Simulation summary

Task: estimate the rev-vdW-DF2//r2SCAN+rVV10 result for the reaction Ta-O-H* + TiCl4 → Ta-O-TiCl3* + HCl (next cycle's ligand exchange; following O-H* + TaCl5 → O-TaCl4* + HCl and then O-TaCl4* + H2O → O-TaCl3(OH)* + HCl and then O-TaCl3(OH)* + H2O → O-TaCl2(OH)2* + HCl and then O-TaCl2(OH)2* + H2O → O-TaCl(OH)3* + HCl and then O-TaCl(OH)3* + H2O → O-Ta(OH)4* + HCl; the grafted Ta is bonded to one O and one OH of the surface) on α-cristobalite SiO2(101) with a single-silanol density of 4.9 nm⁻² (computational cell spanning 1.63 nm^2) (remark: not checked against measurements).
Answer: adsorption energy before reaction (negative if bound) -1.17 eV, reaction energy (from the separated reactants to the separated products) -0.59 eV, reaction energy (from the separated reactants to the adsorbed products, before desorption) -0.59 eV and desorption energy of the gaseous product 0.00 eV